With r2SCAN+U, we obtain for sodium tungsten fluoride (Na$_3$WF$_8$) (C2/c) an electron density-of-states effective mass of 7.9 m_e, an effective DOS N$_c$ (T = 300 K) of 5.6e+20 cm^-3, a spacing of the two lowest conduction bands in the spin channel of the CBM of 0.00 eV, an energy separation to the opposite-spin conduction band minimum of 0.07 eV, an effective mass of holes of 14 m_e and a m*$_{DOS}$,h of 11 m_e. Calculations on cesium rubidium neptunium oxide (Cs$_2$RbNpO$_5$) (Immm) with r2SCAN meta-GGA yield an electron density-of-states effective mass of 40 m_e, an effective DOS N$_c$ (T = 300 K) of 6.4e+21 cm^-3, an energy of the next conduction band above the lowest one of 0.62 eV, an effective mass of holes of 2.8 m_e, a m*$_{DOS}$,h of 4.4 m_e and an effective valence band density of states (300 K) of 2.3e+20 cm^-3. With r2SCAN+rVV10, we obtain for CuRb$_2$SbCl$_6$ (Fm$\bar{3}$m) an electron density-of-states effective mass of 0.95 m_e, an effective DOS N$_c$ (T = 300 K) of 2.3e+19 cm^-3, an energy of the next conduction band above the lowest one of 1.96 eV, an effective mass of holes of 0.43 m_e, a m*$_{DOS}$,h of 1.1 m_e and an effective valence band density of states (300 K) of 3.1e+19 cm^-3. Calculations on β-KBH$_4$ with r2SCAN meta-GGA yield an electron density-of-states effective mass of 1.8 m_e, an effective DOS N$_c$ (T = 300 K) of 6.3e+19 cm^-3, an energy of the next conduction band above the lowest one of 0.00 eV, an effective mass of holes of 3.4 m_e, a m*$_{DOS}$,h of 5.8 m_e and an effective valence band density of states (300 K) of 3.5e+20 cm^-3. Calculations on cesium lithium aluminum arsenide (Cs$_2$LiAlAs$_2$) (Ibam) with r2SCAN+rVV10 yield an electron density-of-states effective mass of 0.85 m_e, an effective DOS N$_c$ (T = 300 K) of 2e+19 cm^-3, an energy of the next conduction band above the lowest one of 0.42 eV, an effective mass of holes of 2.4 m_e, a m*$_{DOS}$,h of 5.3 m_e and an effective valence band density of states (300 K) of 3.1e+20 cm^-3. With r2SCAN+rVV10, we obtain for CrSiTe$_3$ (R$\bar{3}$) an electron density-of-states effective mass of 1.1 m_e, an effective DOS N$_c$ (T = 300 K) of 2.7e+19 cm^-3, a spacing of the two lowest conduction bands in the spin channel of the CBM of 0.44 eV, an energy separation to the opposite-spin conduction band minimum of 0.35 eV, an effective mass of holes of 0.60 m_e and a m*$_{DOS}$,h of 1.6 m_e. With r2SCAN meta-GGA, we obtain for Ba(SCN)2 (C2/c) an electron density-of-states effective mass of 4.6 m_e, an effective DOS N$_c$ (T = 300 K) of 2.5e+20 cm^-3, an energy of the next conduction band above the lowest one of 0.00 eV, an effective mass of holes of 6.6 m_e, a m*$_{DOS}$,h of 9.5 m_e and an effective valence band density of states (300 K) of 7.4e+20 cm^-3. Calculations on Rb4GaBr7 (C2) with r2SCAN+rVV10 yield an electron density-of-states effective mass of 1.1 m_e, an effective DOS N$_c$ (T = 300 K) of 3e+19 cm^-3, an energy of the next conduction band above the lowest one of 1.74 eV, an effective mass of holes of 19 m_e, a m*$_{DOS}$,h of 12 m_e and an effective valence band density of states (300 K) of 1.1e+21 cm^-3. With r2SCAN meta-GGA, we obtain for sodium mercury aluminum fluoride (NaHg$_2$AlF$_8$) (C2/m) an electron density-of-states effective mass of 0.59 m_e, an effective DOS N$_c$ (T = 300 K) of 1.1e+19 cm^-3, an energy of the next conduction band above the lowest one of 2.41 eV, an effective mass of holes of 4.4 m_e, a m*$_{DOS}$,h of 9.2 m_e and an effective valence band density of states (300 K) of 7e+20 cm^-3. With r2SCAN+U, we obtain for FeOF (Pmn21) an electron density-of-states effective mass of 17 m_e, an effective DOS N$_c$ (T = 300 K) of 1.7e+21 cm^-3, a spacing of the two lowest conduction bands in the spin channel of the CBM of 0.06 eV, an effective mass of holes of 3.0 m_e, a m*$_{DOS}$,h of 9.0 m_e and an effective valence band density of states (300 K) of 6.8e+20 cm^-3. Calculations on TbNiSO$_7$H$_3$ (P2$_1$2$_1$2$_1$) with r2SCAN+U yield an electron density-of-states effective mass of 21 m_e, an effective DOS N$_c$ (T = 300 K) of 2.5e+21 cm^-3, a spacing of the two lowest conduction bands in the spin channel of the CBM of 0.00 eV, an energy separation to the opposite-spin conduction band minimum of 0.60 eV, an effective mass of holes of 6.2 m_e and a m*$_{DOS}$,h of 5.7 m_e. Calculations on C$_5$H$_9$NO (P2$_1$/c) with r2SCAN+rVV10 yield an electron density-of-states effective mass of 3.0 m_e, an effective DOS N$_c$ (T = 300 K) of 1.3e+20 cm^-3, an energy of the next conduction band above the lowest one of 0.00 eV, an effective mass of holes of 4.8 m_e, a m*$_{DOS}$,h of 6.1 m_e and an effective valence band density of states (300 K) of 3.8e+20 cm^-3. Calculations on CdAcSbO (P4/nmm) with r2SCAN meta-GGA yield an electron density-of-states effective mass of 0.32 m_e, an effective DOS N$_c$ (T = 300 K) of 4.5e+18 cm^-3, an energy of the next conduction band above the lowest one of 0.67 eV, an effective mass of holes of 0.35 m_e, a m*$_{DOS}$,h of 1.5 m_e and an effective valence band density of states (300 K) of 4.6e+19 cm^-3. With r2SCAN+rVV10, we obtain for potassium aluminum tin sulfide (KAlSnS$_4$) (I$\bar{4}$) an electron density-of-states effective mass of 0.86 m_e, an effective DOS N$_c$ (T = 300 K) of 2e+19 cm^-3, an energy of the next conduction band above the lowest one of 1.50 eV, an effective mass of holes of 4.9 m_e, a m*$_{DOS}$,h of 10 m_e and an effective valence band density of states (300 K) of 7.9e+20 cm^-3. Calculations on AuIrS2 (R-3m) with r2SCAN meta-GGA yield an electron density-of-states effective mass of 1.4 m_e, an effective DOS N$_c$ (T = 300 K) of 4.2e+19 cm^-3, an energy of the next conduction band above the lowest one of 1.95 eV, an effective mass of holes of 0.71 m_e, a m*$_{DOS}$,h of 2.8 m_e and an effective valence band density of states (300 K) of 1.2e+20 cm^-3. With r2SCAN meta-GGA, we obtain for Ba2RuO3 (Immm) an electron density-of-states effective mass of 2.6 m_e, an effective DOS N$_c$ (T = 300 K) of 1e+20 cm^-3, a spacing of the two lowest conduction bands in the spin channel of the CBM of 0.57 eV, an effective mass of holes of 3.1 m_e, a m*$_{DOS}$,h of 3.1 m_e and an effective valence band density of states (300 K) of 1.4e+20 cm^-3. Calculations on C$_6$H$_2$Cl$_3$I (P2$_1$/c) with r2SCAN+rVV10 yield an electron density-of-states effective mass of 5.1 m_e, an effective DOS N$_c$ (T = 300 K) of 2.8e+20 cm^-3, an energy of the next conduction band above the lowest one of 0.00 eV, an effective mass of holes of 3.1 m_e, a m*$_{DOS}$,h of 5.7 m_e and an effective valence band density of states (300 K) of 3.4e+20 cm^-3. Calculations on YbCs$_2$Br$_2$F$_2$ (I4/mmm) with r2SCAN+rVV10 yield an electron density-of-states effective mass of 0.36 m_e, an effective DOS N$_c$ (T = 300 K) of 5.5e+18 cm^-3, an energy of the next conduction band above the lowest one of 0.55 eV, a m*$_{DOS}$,h of 35 m_e, an effective valence band density of states (300 K) of 5.1e+21 cm^-3 and an energy separation between the two highest valence bands of 0.00 eV. With r2SCAN+rVV10, we obtain for C$_{12}$H$_{14}$N$_2$O$_4$Zn (P$\bar{1}$) an electron density-of-states effective mass of 5.7 m_e, an effective DOS N$_c$ (T = 300 K) of 3.4e+20 cm^-3, an energy of the next conduction band above the lowest one of 0.21 eV, an effective mass of holes of 6.5 m_e, a m*$_{DOS}$,h of 4.6 m_e and an effective valence band density of states (300 K) of 2.4e+20 cm^-3. Calculations on C$_{11}$H$_{13}$N$_2$O$_5$PZn (P2$_1$) with r2SCAN+rVV10 yield an electron density-of-states effective mass of 7.7 m_e, an effective DOS N$_c$ (T = 300 K) of 5.3e+20 cm^-3, an energy of the next conduction band above the lowest one of 0.00 eV, an effective mass of holes of 5.7 m_e, a m*$_{DOS}$,h of 9.5 m_e and an effective valence band density of states (300 K) of 7.4e+20 cm^-3. With r2SCAN+rVV10, we obtain for InCs$_4$SbBr$_{12}$ (P4/mmm) an electron density-of-states effective mass of 0.49 m_e, an effective DOS N$_c$ (T = 300 K) of 8.5e+18 cm^-3, an energy of the next conduction band above the lowest one of 2.93 eV, an effective mass of holes of 1.7 m_e, a m*$_{DOS}$,h of 2.6 m_e and an effective valence band density of states (300 K) of 1.1e+20 cm^-3. Calculations on C$_9$H$_{10}$N$_4$O$_4$ (P$\bar{1}$) with r2SCAN+rVV10 yield an electron density-of-states effective mass of 7.1 m_e, an effective DOS N$_c$ (T = 300 K) of 4.8e+20 cm^-3, an energy of the next conduction band above the lowest one of 0.00 eV, an effective mass of holes of 9.2 m_e, a m*$_{DOS}$,h of 11 m_e and an effective valence band density of states (300 K) of 8.8e+20 cm^-3. With r2SCAN+rVV10, we obtain for C$_{28}$H$_{18}$N$_4$O$_2$ (P$\bar{1}$) an electron density-of-states effective mass of 3.5 m_e, an effective DOS N$_c$ (T = 300 K) of 1.7e+20 cm^-3, an energy of the next conduction band above the lowest one of 1.09 eV, an effective mass of holes of 5.6 m_e, a m*$_{DOS}$,h of 5.4 m_e and an effective valence band density of states (300 K) of 3.1e+20 cm^-3. With r2SCAN meta-GGA, we obtain for cesium strontium bismuth oxide (CsSr$_2$BiO$_5$) (Immm) an electron density-of-states effective mass of 0.62 m_e, an effective DOS N$_c$ (T = 300 K) of 1.2e+19 cm^-3, an energy of the next conduction band above the lowest one of 3.50 eV, an effective mass of holes of 3.9 m_e, a m*$_{DOS}$,h of 6.9 m_e and an effective valence band density of states (300 K) of 4.5e+20 cm^-3.